First-principles data

Compound; Space group; Functional; DOS near E_F (about ±0.4 eV) [states/eV per atom]; Near-E_F spin polarization [%]; Largest atomic spin magnetic moment [μ_B]
SnHfIn2Cu2O8; Imm2, orthorhombic; PBEsol; 0.281; -25.31; 0.144